First-principles data

GeVF₅ [C2/c, monoclinic] by r2SCAN+U (remark: the magnetic order is undecided) -> net spin moment 0.29 μ_B/atom
NaLiTe [Pnma, orthorhombic] by PBE0 -> calculated E_gap 3.84 eV
BaSbF5 [Pbcm] by r2SCAN+rVV10 -> G 19 GPa, Young's modulus E 48 GPa
SrPt₂As₂ [P2₁/c, monoclinic] by r²SCAN -> net spin moment 0.00 μ_B/atom
ZrMn₆Ga₂Sn₄ [P6/mmm, hexagonal] by r²SCAN -> G 57 GPa, Young's modulus E 139 GPa
lambda-PrBO₃ by r²SCAN -> G 57 GPa, Young's modulus E 147 GPa
PbCu₂O₂ [C2/c, monoclinic], carriers: electrons, per-atom: 0.02 by r²SCAN -> r2SCAN superconducting T_c for n-type doping of 0.02 electrons/atom 0.0 K, anisotropic T_c at a doping of 0.02 electrons per atom (r2SCAN) 0.0 K, r2SCAN electron-phonon coupling constant λ at a doping of 0.02 electrons per atom 0.30, logarithmic moment ω_log of the r2SCAN Eliashberg spectral function at a doping level of 0.02 e⁻/atom 12.2 meV
Ag₂HgSnSe₃S (001) [Cm, monoclinic] by r2SCAN+rVV10 (remark: may be polar) -> surface energy per unit area 0.85 J/m2
ZnSe by G0W0@r2SCAN, before the exciton -> calculated QP gap E_g (G₀W₀, no e–h interaction) 2.75 eV
LiGdMo₂O₈ [P2/c, monoclinic] by r2SCAN+U -> formation energy -2.48 eV atom⁻¹
BiScS₃ [R3c, rhombohedral] by r2SCAN+rVV10 -> formation energy -1.29 eV atom⁻¹
ZrTi₂Ni (011) [Cmcm, orthorhombic], non-spin-polarized by r²SCAN -> workfunction 3.90 eV
RbNb4HO5 [P4/mmm] by r²SCAN -> net spin moment 0.00 μ_B/atom
La₄AuTe₃ [Cmmm, orthorhombic] by HSE06 (remark: without scattering by electrons or spins, k-mesh untested; metallic, and in good metals electrons carry most of the heat; the lattice part leaves out scattering by electrons, so may be too high) -> BTE-calculated a-axis lattice thermal conductivity κ_L at room temperature at the HSE06 level 9.18 W/mK, lattice contribution to the thermal conductivity along b at room temperature (Boltzmann transport, HSE06 hybrid functional) 9.13 W/mK, c-axis κ_l at room temperature obtained by solving the BTE at the HSE06 level 9.50 W/mK, orientation-averaged phonon thermal conductivity at room temperature excluding phonon-isotope scattering (BTE with the HSE06 hybrid functional) 9.41 W/mK, κ_L along the highest-κ_L direction (BTE, HSE06, 300 K) 9.50 W/mK
BiGaTeO₆ (112̄4) [P3̄1c, trigonal] by r²SCAN -> surface energy per unit area 0.91 J/m2
Ca₂P₂Se₆ [P2₁/c, monoclinic] by perturbation theory (r2SCAN) -> ε_∞ (AMSET input) 6.3